r2SCAN+rVV10//rev-vdW-DF2 predicts that adsorbed CNH on Ni–Si-terminated NiSi(010) (lattice constants ordered b < a < c) (remark: the same calculation in rev-vdW-DF2 missed its lab check) has a formation energy E<sub>f</sub> with respect to gaseous CH<sub>4</sub>, NH<sub>3</sub> and H<sub>2</sub> of 1.85 eV.
optB88-vdW//rev-vdW-DF2 predicts that CH3C(CH)CH2 adsorbed on Al/Ni-terminated NiAl(110) (remark: the same calculation in rev-vdW-DF2 missed its lab check) has an E<sub>f</sub> (vs. CH<sub>4</sub>(g), H<sub>2</sub>(g)) of 3.78 eV.
optB88-vdW//rev-vdW-DF2 gives atomic O adsorbed on Mo(110) precovered with 6.2 O per nm² (1.12 nm² cell) (remark: the same calculation in rev-vdW-DF2 missed its lab check on clean surfaces) an E<sub>f</sub> (vs. H<sub>2</sub>O(g), H<sub>2</sub>(g)) of -1.57 eV and an adsorption energy difference from the bare surface (positive if weaker) of 0.34 eV.
HISS gives O interstitial in 4:1:1 (In:Ga:Zn) amorphous In-Ga-Zn oxide (at a site where it rests at charge 0 as a peroxide ion, with O bonded to In at 2.22 Å, In at 2.30 Å, In at 2.30 Å, and O bonded to In at 2.16 Å, In at 2.17 Å, Fermi level at the conduction band minimum, against ½O2) (remark: a learned potential made the glass; not checked against measurements, and a related check on crystals missed; a single hole may be bound too weakly; one site in one model; includes a lasting rearrangement of the glass) an energy of formation for charge state -1 of -0.05 eV.
RPBE//rev-vdW-DF2 predicts that SiHI<sub>2</sub> adsorbed on δ-Ni<sub>2</sub>Si(100) (b < a < c setting) with Ni termination (remark: the same calculation in rev-vdW-DF2 missed its lab check; some starts fell apart, so it may be short-lived) has a formation energy E<sub>f</sub> with respect to gaseous HI, SiH<sub>4</sub> and H<sub>2</sub> of -2.77 eV.
r2SCAN+rVV10//rev-vdW-DF2 gives CH on the Si-terminated (111) surface of NiSi<sub>2</sub> (remark: the same calculation in rev-vdW-DF2 missed its lab check) an E<sub>f</sub> (vs. CH<sub>4</sub>(g), H<sub>2</sub>(g)) of 2.12 eV.
r2SCAN meta-GGA gives an interstitial N2 molecule in amorphous In-Ga oxide (In:Ga = 3:1) (at a site beside a void where it rests at charge 0 as an N2 molecule, with N bonded to In at 2.41 Å, and N bonded to no metal, Fermi level at the conduction band minimum, against N2 gas) (remark: a learned potential made the glass; not checked against measurements; without dispersion; one site in one model) an energy of formation for charge state 0 of 1.49 eV.
optB88-vdW//rev-vdW-DF2 predicts that Al(N(CH3)2)Br adsorbed on Al-terminated γ-TiAl(110) (remark: the same calculation in rev-vdW-DF2 missed its lab check) has a formation energy with Al(s), HBr(g), CH<sub>4</sub>(g), NH<sub>3</sub>(g) and H<sub>2</sub>(g) as reference species of -1.72 eV.